Calculations on Ta3Rh in Cmcm with DFT-r2SCAN yield a mean atomic volume of 16.8 Å3/atom.